| Formula | System | Method | Remark | Segregation energy from the same sort of site in bulk NiAl (negative if bound) (most stable site) [eV] |
|---|---|---|---|---|
| Σ5 (210)[001] symmetric tilt GB in CsCl-type NiAl with S on Ni sites | segregant areal density 1.36 nm^-2 | r²SCAN | not checked against measurements | -1.49 |